Simulation summary

DFT (PBEsol) run on SiSn (space group P-6m2) finished: volume = 27 Å³ per atom
DFT (r2SCAN) run on BiAg2Li4Sb (space group P-4m2), 2/2 SL finished: formation energy = -0.5 eV per atom
PBE+rVV10L run on Bi2Se2Te, 2D slab, two monolayers stacked with a 180° twist, selenium above bismuth finished: ionization energy = 5.5 eV
GFN1-xTB (tight binding) run on C, 2D slab, 2L, θ = 0°, C-over-hollow registry finished: calculated band gap = 0.0 eV
DFT (PBEsol) run on NbTaCN (space group Pmm2), 2/2 SL finished: formation energy = -0.8 eV per atom
SCAN run on B2 MoTa, 1/1 SL finished: volume = 16 Å³ per atom
DFT (LDA) run on Cd2AsI, 2D slab (remark: doubtful) finished: electron affinity = 4.3 eV
MACE-MPA-0 (machine-learned potential) run on Cu4O2SeS (space group P21), 2 + 2 superlattice (remark: doubtful) finished: bulk modulus = 85 GPa
optB86b-vdW run on MoS2, 2D slab, two monolayers stacked with a 180° twist, sulfur above molybdenum finished: calculated band gap = 1.2 eV
DFT (PBE) run on Co2Fe2N (space group P4/mmm) finished: lattice constant a = 3.784 Å, lattice constant c = 3.683 Å, density = 7.669 g/cm³, mean distance to the nearest neighbour = 2.021 Å, mean distance from Co to its 2 nearest neighbours = 2.241 Å
PBE+D3(BJ) run on ZrS2, 2D slab, 2L, parallel orientation, S eclipsing S finished: lattice constant a = 3.637 Å, mean distance to the nearest neighbour = 2.556 Å, height between the outermost atoms = 9.191 Å, spacing of the two layers' centres = 6.272 Å
DFT (PBE) run on NiPdGe2 (space group Pmn21) finished: volume = 15 Å³ per atom
PBE+D3(BJ) run on HfSeTe, 2D slab, two monolayers stacked with a 180° twist, tellurium above hafnium finished: lattice constant a = 3.809 Å, mean distance to the nearest neighbour = 2.738 Å, height between the outermost atoms = 9.893 Å, spacing of the two layers' centres = 6.519 Å
PBE+D2 run on MoSe2, 2D slab finished: calculated smallest direct gap = 1.443 eV
DFT (r2SCAN) run on Al4NiRhRuCu (space group Pm), 2/2 SL finished: density of states within about 0.4 eV of the Fermi level = 0.327 states/eV per atom
DFT (r2SCAN) run on Al2GaTiSb2As2 (space group P-4m2), 2/2 SL (remark: doubtful) finished: density of states within about 0.4 eV of the Fermi level = 0.275 states/eV per atom, spin polarisation near the Fermi level = 91.61 %
revPBE+D3(BJ) run on Sn2KCsI6 (space group P4/mmm), 1/1 SL finished: hole mass (harmonic mean over directions) = 0.054 m_e
DFT (PBE) run on Na6ZnAlSn (space group C2/m), 2 + 2 superlattice finished: density = 2.250 g/cm³, mean distance to the nearest neighbour = 2.970 Å, lattice constant a = 9.485 Å, lattice constant b = 5.480 Å, lattice constant c = 20.07 Å, β of the conventional cell = 98.92 °
PBE+D3(BJ) run on In2CuNaI8 (space group P3m1), 1/1 SL finished: magnetic moment = 0.0 μB per atom
HSE03 run on Sc2CdSe4, 2D slab finished: calculated band gap = 1.9 eV
DFT (r2SCAN) run on RuMnO3 (space group R3c) (remark: doubtful) finished: density of states within about 0.4 eV of the Fermi level = 0.401 states/eV per atom, spin polarisation near the Fermi level = 95.44 %, largest spin moment on one atom = 3.358 μB
PBE+D3 run on Sb2SeTe2, 2D slab, two monolayers stacked with a 180° twist, tellurium above selenium (remark: doubtful) finished: ionization energy = 5.3 eV
DFT (r2SCAN) run on Sr2N (space group R-3m) finished: volume = 30 Å³ per atom
HSE06@PBE run on Al2In2SbAsP2 (space group Pmm2), 2/2 SL finished: calculated band gap = 1.0 eV